DFT results

When rhombohedral Ga1 N5 Sc4 (R$\bar{3}$m) is calculated with r²SCAN, the volume is 11.1 Å³/atom. We ran r2SCAN+D3(BJ) on rhombohedral S (-0.75% biaxial strain in the (11-20) plane) and found that its onset of strong absorption (10 per μm) is 3.166 eV, its reflectance at 589 nm is 21.54 %, its refractive index at 589 nm is 2.732, its extinction coefficient at 589 nm is 0.001, its refractive index at 193 nm is 1.462 and its extinction coefficient at 193 nm is 1.318. Experimentally, unstrained S (Fddd) has a refractive index of 2.038 (native sulphur).